DFT results

With r²SCAN, we obtain for KSrBe2(BO3)2F in P63/m, no. 176 a r.m.s. amplitude of thermal vibration of B along the c-axis at T = 298 K of 0.092 Å, a √⟨u_⊥c²⟩ of B at 298 K of 0.070 Å, a r.m.s. amplitude of thermal vibration of O along the c-axis at T = 298 K of 0.133 Å, a √⟨u_⊥c²⟩ of O at 298 K of 0.078 Å, a r.m.s. amplitude of thermal vibration of F along the c-axis at T = 298 K of 0.085 Å and a √⟨u_⊥c²⟩ of F at 298 K of 0.136 Å.
Calculations on Sr3Al2Si2 in Immm with r²SCAN yield an rms displacement u_rms of Si along [100] at T = 298 K of 0.083 Å, a square root of the b-axis mean-square displacement of Si at 298 K of 0.112 Å and a r.m.s. amplitude of thermal vibration of Si along the c-axis at T = 298 K of 0.097 Å.
With r²SCAN, we obtain for AgSn4(PO4)6 in P-1, no. 2 an rms displacement u_rms of Ag along [100] at T = 298 K of 0.122 Å, a square root of the b-axis mean-square displacement of Ag at 298 K of 0.137 Å, a r.m.s. amplitude of thermal vibration of Ag along the c-axis at T = 298 K of 0.085 Å, an rms displacement u_rms of Sn along [100] at T = 298 K of 0.072 Å, a square root of the b-axis mean-square displacement of Sn at 298 K of 0.070 Å and a r.m.s. amplitude of thermal vibration of Sn along the c-axis at T = 298 K of 0.071 Å.
Calculations on FeB-type YPt with r²SCAN yield an rms displacement u_rms of Y along [100] at T = 298 K of 0.084 Å, a square root of the b-axis mean-square displacement of Y at 298 K of 0.087 Å, a r.m.s. amplitude of thermal vibration of Y along the c-axis at T = 298 K of 0.081 Å, an rms displacement u_rms of Pt along [100] at T = 298 K of 0.097 Å, a square root of the b-axis mean-square displacement of Pt at 298 K of 0.082 Å and a r.m.s. amplitude of thermal vibration of Pt along the c-axis at T = 298 K of 0.086 Å.
Calculations on BaSrCuO3 in C2/m, no. 12 with r²SCAN yield an rms displacement u_rms of Cu along [100] at T = 298 K of 0.068 Å, a square root of the b-axis mean-square displacement of Cu at 298 K of 0.068 Å, a r.m.s. amplitude of thermal vibration of Cu along the c-axis at T = 298 K of 0.084 Å, an rms displacement u_rms of O along [100] at T = 298 K of 0.081 Å, a square root of the b-axis mean-square displacement of O at 298 K of 0.085 Å and a r.m.s. amplitude of thermal vibration of O along the c-axis at T = 298 K of 0.103 Å.
Calculations on KEuSiS4 in P21, no. 4 with r²SCAN yield an rms displacement u_rms of Si along [100] at T = 298 K of 0.100 Å, a square root of the b-axis mean-square displacement of Si at 298 K of 0.108 Å, a r.m.s. amplitude of thermal vibration of Si along the c-axis at T = 298 K of 0.114 Å, an rms displacement u_rms of S along [100] at T = 298 K of 0.117 Å, a square root of the b-axis mean-square displacement of S at 298 K of 0.130 Å and a r.m.s. amplitude of thermal vibration of S along the c-axis at T = 298 K of 0.125 Å.
With r²SCAN, we obtain for YGe3 in Cmcm an rms displacement u_rms of Y along [100] at T = 298 K of 0.072 Å, a square root of the b-axis mean-square displacement of Y at 298 K of 0.076 Å, a r.m.s. amplitude of thermal vibration of Y along the c-axis at T = 298 K of 0.072 Å, an rms displacement u_rms of Ge along [100] at T = 298 K of 0.098 Å, a square root of the b-axis mean-square displacement of Ge at 298 K of 0.086 Å and a r.m.s. amplitude of thermal vibration of Ge along the c-axis at T = 298 K of 0.092 Å.
Calculations on Mg2V2O7 in C2/c, no. 15 with r²SCAN yield an rms displacement u_rms of O along [100] at T = 298 K of 0.127 Å, a square root of the b-axis mean-square displacement of O at 298 K of 0.113 Å and a r.m.s. amplitude of thermal vibration of O along the c-axis at T = 298 K of 0.106 Å.
With r²SCAN, we obtain for AgCu3F7 in P-1, no. 2 an rms displacement u_rms of F along [100] at T = 298 K of 0.125 Å, a square root of the b-axis mean-square displacement of F at 298 K of 0.127 Å and a r.m.s. amplitude of thermal vibration of F along the c-axis at T = 298 K of 0.131 Å.
With r2SCAN+rVV10, we obtain for Zn(NH3)CO3 in Pna21, no. 33 an rms displacement u_rms of Zn along [100] at T = 298 K of 0.131 Å, a square root of the b-axis mean-square displacement of Zn at 298 K of 0.141 Å, a r.m.s. amplitude of thermal vibration of Zn along the c-axis at T = 298 K of 0.157 Å, an rms displacement u_rms of C along [100] at T = 298 K of 0.122 Å, a square root of the b-axis mean-square displacement of C at 298 K of 0.126 Å and a r.m.s. amplitude of thermal vibration of C along the c-axis at T = 298 K of 0.140 Å.
Calculations on Zr2Pd2InSb in I-42d, no. 122 with r²SCAN yield a r.m.s. amplitude of thermal vibration of Zr along the c-axis at T = 298 K of 0.069 Å, a √⟨u_⊥c²⟩ of Zr at 298 K of 0.069 Å, a r.m.s. amplitude of thermal vibration of Pd along the c-axis at T = 298 K of 0.072 Å, a √⟨u_⊥c²⟩ of Pd at 298 K of 0.072 Å, a r.m.s. amplitude of thermal vibration of In along the c-axis at T = 298 K of 0.073 Å and a √⟨u_⊥c²⟩ of In at 298 K of 0.074 Å.
With r2SCAN+U, we obtain for La2MnGaO6 in P21/c, no. 14 an rms displacement u_rms of Ga along [100] at T = 298 K of 0.062 Å, a square root of the b-axis mean-square displacement of Ga at 298 K of 0.063 Å, a r.m.s. amplitude of thermal vibration of Ga along the c-axis at T = 298 K of 0.058 Å, an rms displacement u_rms of O along [100] at T = 298 K of 0.081 Å, a square root of the b-axis mean-square displacement of O at 298 K of 0.086 Å and a r.m.s. amplitude of thermal vibration of O along the c-axis at T = 298 K of 0.084 Å.
With r2SCAN+rVV10, we obtain for Cs2Ga2As2O in C2/m, no. 12 an rms displacement u_rms of Cs along [100] at T = 298 K of 0.112 Å, a square root of the b-axis mean-square displacement of Cs at 298 K of 0.133 Å, a r.m.s. amplitude of thermal vibration of Cs along the c-axis at T = 298 K of 0.129 Å, an rms displacement u_rms of Ga along [100] at T = 298 K of 0.081 Å, a square root of the b-axis mean-square displacement of Ga at 298 K of 0.098 Å and a r.m.s. amplitude of thermal vibration of Ga along the c-axis at T = 298 K of 0.102 Å.
Calculations on K2Se2 in P-62m, no. 189 with r2SCAN+rVV10 yield a r.m.s. amplitude of thermal vibration of K along the c-axis at T = 298 K of 0.163 Å, a √⟨u_⊥c²⟩ of K at 298 K of 0.150 Å, a r.m.s. amplitude of thermal vibration of Se along the c-axis at T = 298 K of 0.136 Å and a √⟨u_⊥c²⟩ of Se at 298 K of 0.157 Å.
Calculations on BaSiO3 in C2/c, no. 15 with r²SCAN yield an rms displacement u_rms of Ba along [100] at T = 298 K of 0.089 Å, a square root of the b-axis mean-square displacement of Ba at 298 K of 0.089 Å, a r.m.s. amplitude of thermal vibration of Ba along the c-axis at T = 298 K of 0.085 Å, an rms displacement u_rms of Si along [100] at T = 298 K of 0.079 Å, a square root of the b-axis mean-square displacement of Si at 298 K of 0.080 Å and a r.m.s. amplitude of thermal vibration of Si along the c-axis at T = 298 K of 0.074 Å.
With r²SCAN, we obtain for Sr2CuO2Cl in R-3m, no. 166 a r.m.s. amplitude of thermal vibration of Sr along the c-axis at T = 298 K of 0.118 Å, a √⟨u_⊥c²⟩ of Sr at 298 K of 0.096 Å, a r.m.s. amplitude of thermal vibration of Cu along the c-axis at T = 298 K of 0.098 Å, a √⟨u_⊥c²⟩ of Cu at 298 K of 0.120 Å, a r.m.s. amplitude of thermal vibration of O along the c-axis at T = 298 K of 0.103 Å and a √⟨u_⊥c²⟩ of O at 298 K of 0.111 Å.
With r²SCAN, we obtain for Au3O4 in P21/c, no. 14 an rms displacement u_rms of Au along [100] at T = 298 K of 0.090 Å, a square root of the b-axis mean-square displacement of Au at 298 K of 0.074 Å, a r.m.s. amplitude of thermal vibration of Au along the c-axis at T = 298 K of 0.076 Å, an rms displacement u_rms of O along [100] at T = 298 K of 0.109 Å, a square root of the b-axis mean-square displacement of O at 298 K of 0.089 Å and a r.m.s. amplitude of thermal vibration of O along the c-axis at T = 298 K of 0.091 Å.
With r²SCAN, we obtain for MnGa2Se4 in I-42m, no. 121 a r.m.s. amplitude of thermal vibration of Mn along the c-axis at T = 298 K of 0.108 Å, a √⟨u_⊥c²⟩ of Mn at 298 K of 0.123 Å, a r.m.s. amplitude of thermal vibration of Ga along the c-axis at T = 298 K of 0.113 Å, a √⟨u_⊥c²⟩ of Ga at 298 K of 0.102 Å, a r.m.s. amplitude of thermal vibration of Se along the c-axis at T = 298 K of 0.107 Å and a √⟨u_⊥c²⟩ of Se at 298 K of 0.106 Å.
With r2SCAN+rVV10, we obtain for BaSrSiS4 in P21/m, no. 11 an rms displacement u_rms of Si along [100] at T = 298 K of 0.101 Å, a square root of the b-axis mean-square displacement of Si at 298 K of 0.105 Å, a r.m.s. amplitude of thermal vibration of Si along the c-axis at T = 298 K of 0.097 Å, an rms displacement u_rms of S along [100] at T = 298 K of 0.121 Å, a square root of the b-axis mean-square displacement of S at 298 K of 0.145 Å and a r.m.s. amplitude of thermal vibration of S along the c-axis at T = 298 K of 0.111 Å.
Calculations on CaSn2N2 in R-3m with r2SCAN+rVV10 yield a r.m.s. amplitude of thermal vibration of Ca along the c-axis at T = 298 K of 0.091 Å, a √⟨u_⊥c²⟩ of Ca at 298 K of 0.074 Å, a r.m.s. amplitude of thermal vibration of Sn along the c-axis at T = 298 K of 0.088 Å, a √⟨u_⊥c²⟩ of Sn at 298 K of 0.081 Å, a r.m.s. amplitude of thermal vibration of N along the c-axis at T = 298 K of 0.098 Å and a √⟨u_⊥c²⟩ of N at 298 K of 0.078 Å.
With r²SCAN, we obtain for KCr5S8 in C2/m, no. 12 an rms displacement u_rms of S along [100] at T = 298 K of 0.081 Å, a square root of the b-axis mean-square displacement of S at 298 K of 0.076 Å and a r.m.s. amplitude of thermal vibration of S along the c-axis at T = 298 K of 0.083 Å.
Calculations on SrNi3(CO3)4 in R32, no. 155 with r2SCAN+U yield a r.m.s. amplitude of thermal vibration of O along the c-axis at T = 298 K of 0.115 Å and a √⟨u_⊥c²⟩ of O at 298 K of 0.093 Å.
Calculations on Sr4Zr3TiO12 in P-1 with r²SCAN yield an rms displacement u_rms of Sr along [100] at T = 298 K of 0.089 Å, a square root of the b-axis mean-square displacement of Sr at 298 K of 0.097 Å, a r.m.s. amplitude of thermal vibration of Sr along the c-axis at T = 298 K of 0.090 Å, an rms displacement u_rms of Zr along [100] at T = 298 K of 0.059 Å, a square root of the b-axis mean-square displacement of Zr at 298 K of 0.059 Å and a r.m.s. amplitude of thermal vibration of Zr along the c-axis at T = 298 K of 0.063 Å.
Calculations on Nd3UO6Cl3 in P63/m with r²SCAN yield a r.m.s. amplitude of thermal vibration of Cl along the c-axis at T = 298 K of 0.101 Å and a √⟨u_⊥c²⟩ of Cl at 298 K of 0.105 Å.